First-principles data

film of Au (111) on Rb2Se3 (110) by r2SCAN+rVV10 => shortest interfacial contact distance 2.55 Å, interfacial dipole 1.70 eV
CdTe/MgTe interface, strained to CdTe (001) by HSE06 + SOC => conduction band offset Ec(MgTe) − Ec(CdTe) 1.01 eV, valence band offset Ev(CdTe) − Ev(MgTe) 0.661 eV, calculated energy gap of CdTe 1.27 eV, calculated energy gap of MgTe 2.93 eV
film of Nb (110) on CaZrO3 (001) by r2SCAN+rVV10 (remark: this method failed a lab check: work of separation) => work of separation (WoS) 2.02 J/m²
film of Re (10-10) on SrNb2O6 (101) by r2SCAN+rVV10 => shortest interfacial contact distance 1.96 Å, interfacial dipole 0.588 eV
Ba0.5Sr0.5Sn0.25Ti0.75O3/KNbO3 on Ba0.5Sr0.5Sn0.25Ge0.75O3(001) by a dielectric-dependent hybrid + SOC => valence band offset Ev(Ba0.5Sr0.5Sn0.25Ti0.75O3) − Ev(KNbO3) 0.0544 eV, calculated energy gap of Ba0.5Sr0.5Sn0.25Ti0.75O3 3.65 eV, calculated energy gap of KNbO3 2.97 eV
film of Ni3Sn4 (100) on As (0001), coincidence cell 2 by r2SCAN+rVV10 => work of separation (WoS) 1.50 J/m², shortest interfacial contact distance 2.29 Å, Φ(Ni3Sn4) − Φ(As) -0.173 eV
interface between Cu (001) and BaF2 (111) (fluorite type) by r2SCAN+rVV10 => interface distance d_int 2.25 Å
film of Zn (0001) on BaMg2Bi2 (0001) by r2SCAN+rVV10 (remark: this method failed a lab check: work of separation) => work of separation (WoS) 0.757 J/m²
GaS on HfNI by r2SCAN+rVV10 with HSE06 band edges => conduction band offset Ec(GaS) − Ec(HfNI) 0.329 eV
La8PtGe5 (I-4) by r2SCAN meta-GGA (remark: the crystal is unstable) => energy released on reaction with solid magnesium 0.85 eV per Mg atom
AgAlCdTe3 (I-42d, No. 122) by r2SCAN meta-GGA => magnetization M 0.00 Bohr magnetons per atom
film of hexagonal C (0001) on In6WO12 (0001) by r2SCAN+rVV10 (remark: this method failed a lab check: work of separation) => work of separation (WoS) 0.375 J/m²
InxGa1−xSb (x = 0.1875)/Al0.75Ga0.25As0.25Sb0.75 interface, strained to InAs (001) by HSE06 + SOC => conduction band offset Ec(Al0.75Ga0.25As0.25Sb0.75) − Ec(In0.1875Ga0.8125Sb) 0.415 eV, valence band offset Ev(In0.1875Ga0.8125Sb) − Ev(Al0.75Ga0.25As0.25Sb0.75) 0.504 eV, calculated energy gap of In0.1875Ga0.8125Sb 0.439 eV, calculated energy gap of Al0.75Ga0.25As0.25Sb0.75 1.36 eV
P-1 HfZrO4(110) [baddeleyite (110)] on I4/mmm Ca4As2O(101) by r2SCAN+rVV10 => work of separation (WoS) 1.72 J/m², shortest interfacial contact distance 1.98 Å, interfacial dipole 1.07 eV
film of AlInP2 (112) [zincblende (110)] on WSe2 (0001) by r2SCAN+rVV10 => work of separation (WoS) 0.264 J/m², shortest interfacial contact distance 3.43 Å, interfacial dipole 0.119 eV
film of MoO3 (100) on CaF2 (111), coincidence cell 2 by r2SCAN+rVV10 => work of separation (WoS) 0.160 J/m², shortest interfacial contact distance 2.61 Å, interfacial dipole -0.204 eV